{"compound": "WMo3", "space_group": "P2/m", "system": "+1.5% uniaxial strain along [100]", "method": "rVV10", "density of states within about 0.2 eV of the Fermi energy [states/eV per atom]": 0.581, "average Fermi velocity [10⁵ m/s]": 6.851, "ΔE vs. the undeformed cell [meV per atom]": 3.004, "axial stress under uniaxial loading (tensile positive) [GPa]": 4.109}
{"compound": "SrIn2Se4", "space_group": "Cccm, orthorhombic", "method": "PBEsol", "volume per atom [Å³/atom]": 28.5}
{"compound": "CdHgSe2", "space_group": "P3m1, trigonal", "method": "optB88-vdW", "min. optical phonon freq. at Γ (imag. as negative) [cm^-1]": 25.79}
{"compound": "Ta2NbP3", "space_group": "P-62m, hexagonal", "method": "SevenNet-l3i5 (machine-learned potential)", "volume per atom [Å³/atom]": 16.0}
{"compound": "Sc2Mg", "space_group": "P63/mmc, hexagonal", "method": "r2SCAN", "volume per atom [Å³/atom]": 24.2}
{"compound": "La2CoSnO6", "space_group": "Fm-3m, cubic", "system": "at 10 GPa", "method": "HSE06", "net spin moment [μB/atom]": 0.09}
{"compound": "WTiSSe3", "space_group": "P3m1", "method": "PBEsol", "remark": "doubtful: it includes the strain energy of another functional's geometry", "formation energy [eV atom⁻¹]": -0.85}
{"compound": "BaCdF2Cl2", "space_group": "R-3m, rhombohedral", "method": "PBEsol", "formation energy [eV atom⁻¹]": -2.12}
{"compound": "rocksalt PbSe", "system": "-1.6% uniaxial strain along [110]", "method": "PBEsol", "min. optical phonon freq. at Γ (imag. as negative) [cm^-1]": 48.81}
{"compound": "IrRh2Sn", "space_group": "I4/mmm", "system": "+1.2% uniaxial strain along [001]", "method": "r2SCAN", "cell parameter a [Å]": 3.970, "lattice constant c [Å]": 7.787, "crystallographic density Dx [g/cc]": 13.98, "mean nearest-neighbor separation [Å]": 2.780, "distance from rhodium to the closest atom in its first coordination shell [Å]": 2.780, "largest Rh–ligand distance in the first coordination shell [Å]": 2.808}
{"compound": "TiSiO4", "space_group": "P-3m1, trigonal", "method": "PBEsol", "direction-averaged hole mass mh (harmonic mean) [m_e]": 1.127}
{"compound": "CdSnO3", "space_group": "C2/m, monoclinic", "system": "-3% biaxial strain in the (001) plane, other dimensions held", "method": "r2SCAN", "mean nearest-neighbor separation [Å]": 2.045, "distance from tin to the closest atom in its first coordination shell [Å]": 1.964, "largest Sn–ligand distance in the first coordination shell [Å]": 2.098}
{"compound": "Pb2SiC", "space_group": "Pmm2, orthorhombic", "system": "-3.6% uniaxial strain along [001]", "method": "rev-vdW-DF2", "remark": "doubtful", "ΔE vs. the undeformed cell [meV per atom]": 3.396}
{"compound": "BaSrTi2O6", "space_group": "P4mm, tetragonal", "system": "+3% biaxial strain in the (001) plane", "method": "AM05", "remark": "doubtful", "direction-averaged hole mass mh (harmonic mean) [m_e]": 1.166}
{"compound": "Hf2CGe", "space_group": "Imm2, orthorhombic", "system": "on the lattice of Hf2CSi", "method": "WC", "calculated band gap Eg [eV]": 0.00}
{"compound": "Ta2TiVC4", "space_group": "C2/m, monoclinic", "system": "-2.4% uniaxial strain along [010]", "method": "PBEsol", "density of states within about 0.2 eV of the Fermi energy [states/eV per atom]": 0.397, "ΔE vs. the undeformed cell [meV per atom]": 9.867, "axial stress under uniaxial loading (tensile positive) [GPa]": -12.71}
{"compound": "LiInIr4O8", "space_group": "F-43m", "method": "SevenNet-0 (machine-learned potential)", "volume per atom [Å³/atom]": 12.5}
{"compound": "Hf2Nb3C5", "space_group": "R-3m, rhombohedral", "method": "r2SCAN+rVV10", "density of states within about 0.2 eV of the Fermi energy [states/eV per atom]": 0.283}
{"compound": "LuTaO4", "space_group": "P-4m2, tetragonal", "method": "PBE", "remark": "doubtful", "electron band mass [m_e]": 0.67}
{"compound": "CoNiAl2", "space_group": "Pmm2, orthorhombic", "system": "+0.5% uniaxial strain along [001]", "method": "SCAN", "calculated band gap Eg [eV]": 0.00}
{"compound": "MoTiS4", "space_group": "Cmmm, orthorhombic", "method": "SCAN", "remark": "doubtful: it includes the strain energy of another functional's geometry", "formation energy [eV atom⁻¹]": -0.93}
{"compound": "NaCdP", "space_group": "P63mc, hexagonal", "method": "PET-MAD-S 1.6 (machine-learned potential)", "elastic stiffness coefficient c44 [GPa]": 6.75, "polycrystalline Poisson's ratio ν (Hill average)": 0.276, "aggregate compressional wave velocity VP [km/s]": 3.853, "speed of sound (shear waves, polycrystal) [km/s]": 2.144, "Debye temperature from elastic wave velocities [K]": 242.3}
{"compound": "CaHg2As2", "space_group": "I4/mmm", "method": "LDA", "remark": "doubtful: it relaxed to a cell whose proportions differ from the given one's by over 8%", "volume per atom [Å³/atom]": 22.8}
{"compound": "Bi3SbTe6", "system": "two-dimensional (2D) nanosheet, +3% biaxial strain in its plane", "method": "PBEsol", "mean nearest-neighbor separation [Å]": 3.063, "thickness between the outermost atoms [Å]": 7.242, "distance from bismuth to the closest atom in its first coordination shell [Å]": 3.046, "largest Bi–ligand distance in the first coordination shell [Å]": 3.262}